Calculated properties

1. InP, point defect Ca_In: r2SCAN+rVV10 with HSE06 band edges (remark: may be too deep; only probably shallow; this method missed its lab check) transition level above valence band (0/-1) 0.09 eV, transition level below conduction band (0/-1) 1.33 eV
2. antipolar Pbca Hf0.5Zr0.5O2 (100) slab in vacuum (6 cation layers), indexed on a 10.0 × 5.2 × 5.1 Å cell, Hf and Zr in alternate planes, with 3 H2O taken up on each face per 27 Å² cell: LDA on r2SCAN+rVV10 geometries (remark: not checked against measurements; some molecules are loosely bound and turn easily; sensitive to the arrangement of H) magnitude of the difference between its faces' vacuum levels 1.41 eV